DFT results

compound & symmetry & method & principal EFG component V$_{zz}$ at the K site [×10²¹ V/m²] & (V$_{xx}$ − V$_{yy}$)/V$_{zz}$ at the K site & magnitude of the K quadrupole coupling constant [MHz] & frequency of the uppermost K NQR line [MHz] & principal EFG component V$_{zz}$ at the Na site [×10²¹ V/m²] & (V$_{xx}$ − V$_{yy}$)/V$_{zz}$ at the Na site \\
\hline
KNaAl$_{2}$O(AsO$_{4}$)$_{2}$ & #62 & r2SCAN & -2.93 & 0.14 & 4.27 & 2.14 & -1.22 & 0.28 \\